Relaxed structures from a DFT study of these cases:
- an S vacancy with added H near the interface of amorphous HfO2 on monolayer WS2
- an S vacancy near the interface of amorphous HfO2 on monolayer WS2

They can include metastable forms and reference structures, such as a clean host or a free molecule. Learned potentials proposed many of the starting structures, and made any amorphous part.

A periodic cell (H9Hf46O96S31W16, charge -2, net moment 1 μB), relaxed in HSE06+D3(BJ):
198
Lattice="12.6808 0 0 0 10.9819 0 0 0 19.6542" pbc="T T T"
S 7.689 1.425 1.44
S 1.26 1.437 1.505
S 4.447 1.422 1.456
S 6.036 4.148 1.505
S 2.863 4.157 1.531
S 9.244 4.164 1.522
S 12.395 4.171 1.526
S 1.308 6.915 1.522
S 4.448 6.922 1.547
S 7.624 6.896 1.507
S 10.816 6.904 1.509
S 6.052 9.644 1.496
S 2.889 9.672 1.5
S 9.234 9.67 1.525
S 12.414 9.675 1.509
S 10.826 1.436 1.551
W 6.094 0.552 2.941
W 2.85 0.567 3.031
W 4.451 3.194 3.049
W 7.642 3.221 3.029
W 7.623 8.735 3.04
W 10.831 8.741 3.044
W 9.211 0.525 3.057
W 12.402 0.507 3.086
W 1.281 3.241 3.083
W 10.814 3.272 3.091
W 2.881 5.986 3.08
W 6.045 5.974 3.065
W 9.214 6.001 3.059
W 12.403 6.004 3.071
W 1.318 8.754 3.058
W 4.472 8.775 3.062
H 3.954 1.589 4.065
S 1.305 1.42 4.633
S 7.562 1.425 4.599
S 10.778 1.421 4.635
S 2.913 4.126 4.629
S 6.037 4.098 4.6
S 9.192 4.168 4.609
S 12.401 4.189 4.633
S 1.315 6.923 4.622
S 4.475 6.924 4.606
S 7.618 6.915 4.604
S 10.797 6.918 4.597
S 9.215 9.637 4.559
S 12.414 9.638 4.597
S 2.906 9.725 4.604
S 6.045 9.757 4.572
H 8.982 10.124 6.655
H 11.395 7.442 6.796
H 8.945 3.393 7.132
O 2.494 2.057 7.28
O 11.891 10.678 7.309
O 12.023 2.584 7.407
H 6.283 5.437 7.415
O 12.162 7.522 7.373
O 9.141 10.746 7.373
Hf 10.692 1.198 7.508
O 6.705 6.289 7.592
O 1.575 4.764 7.654
O 3.625 6.608 7.687
O 5.316 3.879 7.845
O 8.9 2.832 7.921
O 4.289 9.791 7.86
O 1.891 9.775 7.998
Hf 3.081 0.519 8.335
O 5.158 1.09 8.283
Hf 3.577 4.718 8.297
Hf 1.026 2.858 8.365
O 10.99 5.011 8.367
Hf 12.638 9.29 8.418
O 7.544 8.969 8.518
Hf 0.085 5.828 8.578
Hf 6.579 2.592 8.672
Hf 3.234 8.221 8.654
Hf 5.965 10.212 8.86
O 1.278 7.513 9.099
O 7.482 0.667 9.271
O 1.05 1.118 9.329
Hf 7.186 7.039 9.283
O 10.415 0.738 9.429
O 10.697 8.841 9.439
Hf 9.091 10.053 9.409
O 9.09 6.425 9.46
O 2.951 3.215 9.629
O 7.473 4.383 9.6
Hf 9.598 4.401 9.618
O 5.284 8.073 9.598
O 0.545 4.258 9.915
O 3.704 5.536 10.2
O 3.164 0.179 10.346
O 0.435 9.705 10.381
O 5.95 2.529 10.548
O 12.183 6.544 10.471
O 11.088 3.193 10.611
O 3.05 8.287 10.778
O 5.782 10.555 10.798
O 8.443 8.53 10.881
O 8.54 2.63 11.048
Hf 10.206 7.347 10.958
O 6.481 6.209 11.113
Hf 1.172 0.522 11.213
Hf 0.868 7.942 11.199
Hf 10.293 1.556 11.325
Hf 4.61 6.971 11.312
O 8.866 10.914 11.331
Hf 7.094 1.054 11.449
O 10.249 5.34 11.396
Hf 2.954 3.994 11.486
Hf 6.845 4.145 11.586
Hf 12.187 4.672 11.649
Hf 4.037 10.187 11.881
O 1.507 5.411 11.994
O 1.8 2.295 12.128
O 11.634 8.253 12.15
O 12.036 0.765 12.204
O 4.891 4.221 12.321
O 5.215 8.592 12.513
O 2.076 10.235 12.511
Hf 8.267 9.288 12.788
O 9.283 7.391 13.019
O 4.563 0.619 13.073
O 6.868 2.419 13.073
O 8.198 4.668 13.064
O 1.525 7.878 13.052
O 3.764 6.53 13.152
O 7.138 10.863 13.205
O 9.812 1.694 13.313
O 12.316 3.59 13.388
O 9.959 9.826 13.541
O 2.791 4.027 13.713
O 12.2 6.159 13.687
Hf 1.794 6.071 14.011
Hf 11.187 0.365 14.149
Hf 11.059 7.945 14.084
Hf 1.331 2.601 14.165
O 6.035 5.951 14.204
Hf 8.545 3.011 14.317
Hf 8.067 6.282 14.425
Hf 5.028 7.734 14.355
O 7.191 8.305 14.412
Hf 1.617 9.445 14.407
Hf 5.917 0.891 14.482
Hf 4.65 4.474 14.474
O 12.263 9.591 14.544
O 1.713 0.538 14.685
O 3.57 9.094 14.862
O 4.797 2.5 15.155
Hf 11.579 4.786 15.201
O 10.015 6.179 15.162
O 0.955 4.563 15.347
O 12.448 1.762 15.354
O 1.352 7.535 15.396
O 10.203 3.276 15.467
O 7.826 4.535 15.533
O 3.456 5.85 15.486
O 7.539 1.786 15.576
O 5.717 10.296 15.699
O 10.202 0.533 15.819
O 9.971 8.699 15.895
O 2.266 2.591 16.123
O 5.25 7.795 16.371
O 12 6.523 16.471
O 7.866 6.931 16.498
O 5.302 4.519 16.593
Hf 7.079 8.883 16.63
Hf 1.297 0.721 16.731
O 1.66 9.671 16.656
Hf 3.913 9.509 16.873
Hf 11.236 2.082 17.052
Hf 4.241 2.461 17.119
Hf 10.194 7.117 17.149
O 11.842 4.071 17.17
O 8.094 10.512 17.156
O 3.354 0.532 17.302
Hf 1.237 3.983 17.319
Hf 0.847 7.724 17.276
O 12.086 0.124 17.408
Hf 7.225 5.065 17.364
Hf 10.275 10.184 17.374
Hf 3.82 5.991 17.472
Hf 7.748 1.535 17.559
O 3.066 7.91 17.8
O 5.807 1.604 17.924
O 1.651 5.921 17.859
O 11.63 8.466 17.945
O 0.556 2.207 18.011
O 3.26 4.006 18.039
O 7.874 3.425 18.123
O 9.765 1.246 18.192
O 9.174 5.665 18.248
O 5.661 9.366 18.157
O 8.991 8.523 18.276
O 5.679 6.044 18.524
H 9.522 4.941 18.774
H 5.853 10.063 18.79
H 8.888 8.441 19.228
H 5.804 6.609 19.291

A periodic cell (H9Hf46O96S31W16, charge -3), relaxed in HSE06+D3(BJ):
198
Lattice="12.6808 0 0 0 10.9819 0 0 0 19.6542" pbc="T T T"
S 4.392 1.466 1.414
S 7.656 1.465 1.414
S 2.802 9.663 1.444
S 1.256 1.469 1.521
S 2.771 4.226 1.48
S 5.984 4.17 1.481
S 9.194 4.212 1.521
S 12.334 4.205 1.522
S 4.383 6.942 1.491
S 1.228 6.955 1.504
S 7.571 6.952 1.483
S 10.757 6.953 1.502
S 5.97 9.742 1.497
S 9.174 9.724 1.517
S 12.347 9.729 1.502
S 10.786 1.484 1.556
W 6.042 0.678 2.942
W 2.896 0.469 2.991
W 7.595 3.243 3.012
W 4.313 3.263 2.99
W 2.821 6.025 3.048
W 5.985 6.015 3.023
W 1.253 8.787 3.042
W 4.359 8.779 3.015
W 7.549 8.791 3.018
W 10.769 8.788 3.038
W 9.159 0.574 3.058
W 12.364 0.553 3.077
W 1.258 3.324 3.07
W 10.758 3.317 3.096
W 12.335 6.04 3.063
W 9.155 6.057 3.051
H 4.097 1.693 3.959
S 5.947 4.136 4.544
S 9.138 9.678 4.547
S 5.941 9.814 4.52
S 1.34 1.431 4.573
S 7.519 1.482 4.622
S 10.742 1.462 4.644
S 2.859 4.187 4.629
S 9.123 4.219 4.601
S 12.355 4.228 4.629
S 1.257 6.956 4.602
S 4.422 6.951 4.57
S 7.54 6.968 4.575
S 10.739 6.966 4.595
S 2.862 9.712 4.616
S 12.358 9.686 4.584
H 8.979 10.127 6.642
H 11.46 7.44 6.747
H 8.943 3.38 7.127
O 2.525 2.06 7.298
O 11.923 10.683 7.329
O 12.037 2.581 7.432
H 6.311 5.441 7.379
O 12.188 7.516 7.376
O 9.172 10.72 7.378
Hf 10.709 1.193 7.483
O 6.731 6.281 7.601
O 1.595 4.757 7.668
O 3.654 6.593 7.704
O 8.911 2.833 7.928
O 5.341 3.863 7.858
O 4.312 9.782 7.872
O 1.915 9.767 8.013
Hf 3.106 0.512 8.339
O 5.183 1.079 8.296
Hf 3.601 4.701 8.296
Hf 1.047 2.85 8.37
O 11.012 5.005 8.375
Hf 12.661 9.281 8.42
O 7.568 8.957 8.53
Hf 0.106 5.822 8.578
Hf 6.607 2.582 8.675
Hf 3.257 8.211 8.657
Hf 5.989 10.201 8.866
O 1.303 7.501 9.107
O 7.505 0.653 9.277
O 1.08 1.111 9.338
Hf 7.21 7.026 9.29
O 10.423 0.741 9.421
Hf 9.117 10.046 9.408
O 9.114 6.416 9.467
O 10.725 8.835 9.45
O 2.975 3.208 9.642
O 7.497 4.377 9.613
Hf 9.621 4.391 9.621
O 5.309 8.062 9.605
O 0.566 4.25 9.922
O 3.732 5.523 10.207
O 3.193 0.172 10.354
O 0.462 9.695 10.387
O 12.207 6.536 10.475
O 5.98 2.516 10.556
O 11.11 3.186 10.619
O 3.074 8.278 10.781
O 5.809 10.543 10.806
O 8.468 8.518 10.891
Hf 10.232 7.339 10.965
O 8.563 2.617 11.052
O 6.506 6.199 11.123
Hf 1.202 0.512 11.217
Hf 0.893 7.932 11.205
Hf 10.317 1.543 11.321
Hf 4.635 6.963 11.314
O 8.89 10.903 11.336
O 10.274 5.332 11.402
Hf 7.12 1.041 11.459
Hf 2.982 3.988 11.494
Hf 6.872 4.132 11.596
Hf 12.211 4.664 11.653
Hf 4.064 10.178 11.889
O 1.531 5.403 12
O 1.829 2.283 12.136
O 12.061 0.755 12.2
O 11.662 8.242 12.156
O 4.918 4.202 12.328
O 5.238 8.582 12.518
O 2.104 10.225 12.519
Hf 8.293 9.274 12.798
O 9.313 7.378 13.026
O 4.597 0.601 13.088
O 6.896 2.402 13.084
O 8.228 4.65 13.07
O 1.554 7.869 13.058
O 3.789 6.517 13.151
O 7.166 10.85 13.218
O 9.838 1.681 13.313
O 12.345 3.582 13.391
O 9.988 9.813 13.544
O 2.816 4.018 13.72
O 12.227 6.15 13.694
Hf 1.822 6.063 14.019
Hf 11.216 0.355 14.148
Hf 11.087 7.934 14.094
Hf 1.357 2.591 14.172
O 6.063 5.935 14.199
Hf 8.569 2.992 14.332
Hf 8.094 6.268 14.43
Hf 5.054 7.717 14.361
O 7.216 8.286 14.414
Hf 1.649 9.434 14.418
Hf 5.95 0.872 14.504
Hf 4.678 4.46 14.482
O 12.293 9.582 14.543
O 1.74 0.528 14.69
O 3.601 9.085 14.873
O 4.821 2.484 15.156
Hf 11.606 4.775 15.207
O 10.042 6.164 15.168
O 12.473 1.753 15.352
O 0.982 4.556 15.354
O 1.375 7.527 15.403
O 10.232 3.263 15.468
O 7.85 4.521 15.535
O 3.485 5.845 15.487
O 7.566 1.768 15.595
O 5.744 10.28 15.727
O 10.235 0.521 15.818
O 10.006 8.68 15.895
O 2.287 2.583 16.127
O 5.276 7.77 16.365
O 12.027 6.512 16.479
O 7.897 6.911 16.5
O 5.33 4.509 16.585
Hf 1.325 0.711 16.736
Hf 7.109 8.859 16.664
O 1.689 9.661 16.662
Hf 3.951 9.502 16.892
Hf 11.261 2.068 17.056
Hf 4.263 2.454 17.125
O 8.134 10.496 17.128
O 11.867 4.06 17.171
Hf 10.221 7.103 17.159
O 3.38 0.523 17.299
Hf 1.263 3.975 17.328
Hf 0.875 7.716 17.288
O 12.117 0.11 17.401
Hf 7.258 5.044 17.372
Hf 10.303 10.173 17.377
Hf 3.854 5.987 17.479
Hf 7.766 1.504 17.593
O 3.092 7.902 17.798
O 5.826 1.617 17.922
O 1.679 5.914 17.856
O 11.651 8.456 17.948
O 0.576 2.196 18.006
O 3.287 4.004 18.032
O 7.929 3.401 18.1
O 9.797 1.214 18.192
O 5.696 9.318 18.167
O 9.196 5.656 18.255
O 9 8.513 18.272
O 5.715 6.025 18.517
H 9.531 4.966 18.836
H 5.851 9.74 19.026
H 8.897 8.436 19.226
H 5.825 6.488 19.354

A periodic cell (H9Hf46O96S31W16, charge -1), relaxed in HSE06+D3(BJ):
198
Lattice="12.6808 0 0 0 10.9819 0 0 0 19.6542" pbc="T T T"
S 4.377 1.505 1.371
S 2.797 9.702 1.41
S 1.186 1.491 1.452
S 7.584 1.507 1.466
S 10.737 1.516 1.545
S 2.858 4.219 1.5
S 12.337 4.238 1.498
S 5.989 4.25 1.474
S 9.2 4.26 1.508
S 1.236 6.972 1.475
S 4.393 6.999 1.495
S 7.56 7.017 1.494
S 10.745 6.989 1.494
S 5.968 9.837 1.526
S 9.143 9.777 1.522
S 12.315 9.75 1.473
W 2.822 0.57 2.888
W 5.948 0.801 3.012
W 4.511 3.223 3.003
W 1.253 3.304 3.023
W 7.597 3.346 3.021
W 2.834 6.064 3.03
W 5.982 6.078 3.039
W 9.148 6.096 3.047
W 12.345 6.074 3.04
W 1.236 8.818 3.002
W 4.358 8.85 3.008
W 10.749 8.826 3.026
W 7.54 8.852 3.035
W 9.132 0.616 3.073
W 12.327 0.576 3.051
W 10.761 3.351 3.081
S 1.329 1.464 4.521
S 2.825 9.81 4.542
S 5.918 9.877 4.542
S 10.735 1.5 4.632
S 7.506 1.574 4.63
S 2.909 4.165 4.552
S 5.999 4.196 4.588
S 9.153 4.272 4.605
S 12.38 4.252 4.597
S 1.264 6.993 4.578
S 4.399 7.016 4.571
S 7.545 7.02 4.588
S 10.743 6.999 4.576
S 9.136 9.721 4.559
S 12.349 9.709 4.56
H 2.241 1.954 6.304
H 8.993 10.126 6.662
H 11.424 7.444 6.764
H 8.979 3.389 7.143
O 2.508 2.081 7.231
O 11.922 10.685 7.307
H 6.313 5.423 7.405
O 12.181 7.52 7.358
O 9.171 10.739 7.384
Hf 10.709 1.198 7.513
O 12.075 2.565 7.454
O 6.723 6.275 7.599
O 1.581 4.728 7.682
O 3.631 6.595 7.688
O 5.323 3.852 7.847
O 8.948 2.82 7.927
O 4.297 9.793 7.906
O 1.92 9.784 8.02
O 5.154 1.076 8.311
Hf 3.6 4.715 8.301
Hf 3.123 0.477 8.416
O 11.027 4.995 8.381
Hf 12.648 9.288 8.415
Hf 0.978 2.906 8.527
O 7.568 8.96 8.527
Hf 0.095 5.853 8.574
Hf 6.604 2.583 8.688
Hf 3.25 8.203 8.669
Hf 5.995 10.195 8.887
O 1.29 7.521 9.093
O 7.496 0.656 9.273
O 1.129 1.097 9.331
Hf 7.212 7.027 9.287
O 10.446 0.732 9.433
O 10.725 8.832 9.434
Hf 9.12 10.043 9.417
O 9.114 6.404 9.464
O 2.958 3.151 9.588
O 7.5 4.353 9.6
Hf 9.625 4.384 9.635
O 5.303 8.053 9.6
O 0.56 4.274 9.956
O 3.722 5.483 10.201
O 3.206 0.136 10.374
O 0.449 9.702 10.376
O 12.209 6.541 10.475
O 5.973 2.51 10.558
O 11.128 3.181 10.628
O 3.068 8.245 10.782
O 5.81 10.534 10.821
O 8.47 8.516 10.884
Hf 10.228 7.335 10.967
O 8.57 2.617 11.055
O 6.504 6.184 11.105
Hf 1.192 0.483 11.239
Hf 0.882 7.943 11.208
Hf 10.321 1.542 11.339
Hf 4.63 6.935 11.316
O 8.893 10.902 11.335
O 10.268 5.33 11.406
Hf 7.124 1.04 11.467
Hf 2.985 3.945 11.499
Hf 6.873 4.127 11.597
Hf 12.199 4.677 11.711
Hf 4.08 10.148 11.925
O 1.542 5.355 12.01
O 1.832 2.259 12.121
O 12.065 0.738 12.209
O 11.655 8.244 12.155
O 4.915 4.198 12.318
O 5.25 8.551 12.511
O 2.096 10.189 12.508
Hf 8.288 9.262 12.8
O 9.308 7.368 13.021
O 4.585 0.588 13.1
O 6.89 2.4 13.081
O 8.229 4.642 13.067
O 3.784 6.506 13.148
O 1.537 7.84 13.056
O 7.162 10.841 13.216
O 9.839 1.666 13.32
O 12.335 3.542 13.397
O 9.982 9.798 13.552
O 2.831 3.979 13.711
O 12.206 6.107 13.65
Hf 1.835 6.037 14.015
Hf 11.081 7.917 14.094
Hf 11.212 0.335 14.163
Hf 1.359 2.564 14.176
O 6.062 5.912 14.195
Hf 8.572 2.987 14.327
Hf 8.093 6.256 14.43
Hf 5.056 7.692 14.363
O 7.212 8.274 14.414
Hf 1.643 9.405 14.42
Hf 5.951 0.857 14.51
Hf 4.686 4.431 14.486
O 12.288 9.559 14.551
O 1.734 0.504 14.682
O 3.606 9.074 14.852
O 4.827 2.464 15.168
Hf 11.603 4.754 15.205
O 10.039 6.146 15.16
O 0.983 4.531 15.339
O 12.474 1.731 15.363
O 1.39 7.499 15.395
O 10.229 3.247 15.477
O 7.847 4.506 15.535
O 3.49 5.814 15.481
O 7.571 1.754 15.581
O 5.746 10.27 15.731
O 10.23 0.505 15.83
O 9.997 8.668 15.9
O 2.291 2.557 16.123
O 12.028 6.508 16.44
O 5.274 7.761 16.366
O 7.893 6.901 16.5
O 5.329 4.489 16.6
Hf 1.322 0.688 16.735
Hf 7.11 8.85 16.651
O 1.69 9.637 16.652
Hf 3.947 9.478 16.881
Hf 11.263 2.054 17.063
Hf 4.265 2.424 17.133
Hf 10.224 7.085 17.149
O 11.87 4.051 17.172
O 8.128 10.479 17.16
O 3.377 0.498 17.31
Hf 1.265 3.953 17.318
Hf 0.876 7.693 17.279
O 12.115 0.091 17.415
Hf 7.252 5.034 17.367
Hf 10.303 10.154 17.386
Hf 3.849 5.96 17.473
Hf 7.776 1.502 17.567
O 3.093 7.878 17.797
O 5.836 1.579 17.923
O 1.674 5.89 17.855
O 0.579 2.18 18.01
O 3.284 3.977 18.039
O 11.66 8.425 17.951
O 7.907 3.394 18.125
O 9.793 1.211 18.204
O 9.199 5.639 18.248
O 5.695 9.286 18.179
O 9.018 8.49 18.284
O 5.707 6.029 18.521
H 9.548 4.915 18.773
H 5.873 9.885 18.914
H 5.846 6.663 19.23
H 8.903 8.359 19.228
